CsCNSe(0 1 0) surface (Pnma, no. 62), d_slab = 15.9 Å | HSE12 (remark: doubtful: it includes the strain energy of another functional's geometry) | surface energy: 0.07 J/m2
molybdenum manganese arsenide MoMnAs (F-43m, no. 216), (1 1 0) face, d_slab = 9.9 Å | PBEsol (remark: doubtful) | surface energy: 2.41 J/m2
intermetallic ZrW4Mo5(1 1 0) surface (P4/mmm, no. 123), d_slab = 4.5 Å | HSE06 | work function: 4.49 eV
intermetallic Mg4AgCu(1 0 0) surface (I422, no. 97), d_slab = 13.0 Å | HSE06 | work function: 3.49 eV
intermetallic TiPt2CuAl2(1 1 0) surface (P2/m, no. 10), d_slab = 3.8 Å | HSEsol | work function: 4.30 eV
ScCu4Al (F-43m), Ga substituting for Al, 1 in 4 | LDA | density of states within about 0.4 eV of the Fermi level: 0.278 states/eV per atom
Cd2ZnS2Se (Cm, no. 8), neutral missing selenium atom (site 2 of 2), 24-atom host supercell, chemical potentials taken from the elemental phases | PET-OMAD-S+D3(BJ) (machine-learned potential) | formation energy: 2.16 eV
barium iodide BaI4 (P-1, no. 2), (1 0 0) face, d_slab = 11.5 Å | optB88-vdW (remark: doubtful: it includes the strain energy of another functional's geometry) | surface energy: 0.28 J/m2